SnPdRhHf2As(10-14) slab (R3m, No. 160); DFT (r2SCAN) (remark: may be polar); surface energy: 1.78 J/m²
Co5MnGeSi (Pmmn, No. 59); DFT (r2SCAN); density: 8.37 g/cm³; energy above competing phases: 10 meV/atom; cohesive energy: 4.69 eV/atom; states at Fermi level: 0.28 per eV per atom
ZnB2O4 (R-3); hybrid DFT (HSE06); computed band gap: 6.97 eV
LiTlBa2Mg4W2O24P4 (C2/m, No. 12); G0W0 from r2SCAN; computed band gap by G0W0: 5.30 eV
Zn4Be6Ge3Si7N20 (P21); hybrid DFT (HSE06); volume: 9.4 Å³ per atom
CdSr2S3 (Pnma, No. 62); G0W0 from r2SCAN (with r2SCAN's spin-orbit coupling added); computed least direct gap by G0W0 with spin-orbit coupling: 3.87 eV; computed excess of the least direct gap over the band gap by G0W0 with spin-orbit coupling: 0.00 eV
NbLi7O6 (R3, No. 146); hybrid DFT (HSE06); computed band gap: 5.36 eV
PtNi14Sc6Si7 (R3m, No. 160); DFT (r2SCAN) (remark: the magnetic order is undecided); largest atomic moment: 0.04 μB; magnetisation: 0.02 T; size of the spin polarisation at Fermi level: 4 %; lead of parallel spins over the best other order: 4 meV per magnetic atom